{"compound": "trigonal Ir₁₂Y₂P₇", "space_group": "#147", "method": "r2SCAN meta-GGA", "states at the Fermi level [per eV per atom]": 0.44}
{"compound": "triclinic OsAg₂RbBr₈", "space_group": "#2", "method": "r²SCAN+rVV10", "states at the Fermi level [per eV per atom]": 0.33}
{"compound": "tetragonal Sn₂Lu₂Ca₂O", "space_group": "#139", "method": "r2SCAN meta-GGA", "states at the Fermi level [per eV per atom]": 0.064}
{"compound": "cubic Fe₄MnSc", "space_group": "#216", "method": "r2SCAN meta-GGA", "states at the Fermi level [per eV per atom]": 1.28}
{"compound": "rhombohedral Cu₂PtMg₄", "space_group": "#166", "method": "r2SCAN meta-GGA", "states at the Fermi level [per eV per atom]": 0.36}
{"compound": "tetragonal Pd₂NiMn", "space_group": "#123", "method": "r2SCAN meta-GGA", "states at the Fermi level [per eV per atom]": 0.62}
{"compound": "trigonal In₂Au₆Sb", "space_group": "#164", "method": "r2SCAN meta-GGA", "states at the Fermi level [per eV per atom]": 0.36}
{"compound": "monoclinic Sn₃Pt₂Ca₂", "space_group": "#12", "method": "r2SCAN meta-GGA", "states at the Fermi level [per eV per atom]": 0.40}
{"compound": "monoclinic V₅LiCl₁₂", "space_group": "#12", "method": "r²SCAN+U+rVV10", "states at the Fermi level [per eV per atom]": 0.36}
{"compound": "monoclinic Sn₃Rh₂La₂", "space_group": "#12", "method": "r2SCAN meta-GGA", "states at the Fermi level [per eV per atom]": 0.62}
{"compound": "tetragonal GaRh₂SrSi", "space_group": "#129", "method": "r2SCAN meta-GGA", "states at the Fermi level [per eV per atom]": 0.39}
{"compound": "BaPtBi", "space_group": "C2/m", "method": "r²SCAN+rVV10", "states at the Fermi level [per eV per atom]": 0.48}
{"compound": "cubic Sn₅Ru₃Sc₂", "space_group": "#217", "method": "r2SCAN meta-GGA", "states at the Fermi level [per eV per atom]": 0.47}
{"compound": "Nb3WSe8", "space_group": "Cm", "method": "r²SCAN+rVV10", "states at the Fermi level [per eV per atom]": 0.20}
{"compound": "tetragonal Bi₄Pt₃PdBa₂", "space_group": "#115", "method": "r²SCAN+rVV10", "states at the Fermi level [per eV per atom]": 0.54}
{"compound": "hexagonal Zn₃PtNi₂Hf₃", "space_group": "#189", "method": "r2SCAN meta-GGA", "states at the Fermi level [per eV per atom]": 0.57}
{"compound": "orthorhombic VSnMnSe₃", "space_group": "#63", "method": "r2SCAN meta-GGA", "states at the Fermi level [per eV per atom]": 0.38}
{"compound": "tetragonal ZnTiY₂As₂O₂", "space_group": "#115", "method": "r2SCAN meta-GGA", "states at the Fermi level [per eV per atom]": 0.38}
{"compound": "tetragonal Ir₂RhV₃", "space_group": "#123", "method": "r2SCAN meta-GGA", "states at the Fermi level [per eV per atom]": 0.86}
{"compound": "V5Pd", "space_group": "Cmmm", "method": "r2SCAN meta-GGA", "states at the Fermi level [per eV per atom]": 0.82}
{"compound": "tetragonal GaLaCa₂N", "space_group": "#123", "method": "r2SCAN meta-GGA", "states at the Fermi level [per eV per atom]": 0.72}
{"compound": "Tl3(SeH)4", "space_group": "P-1", "method": "r²SCAN+rVV10", "states at the Fermi level [per eV per atom]": 0.15}
{"compound": "tetragonal IrRhBaGe₂", "space_group": "#119", "method": "r2SCAN meta-GGA", "states at the Fermi level [per eV per atom]": 0.21}
{"compound": "hexagonal Pt₃Mg₂Ba", "space_group": "#191", "method": "r2SCAN meta-GGA", "states at the Fermi level [per eV per atom]": 0.38}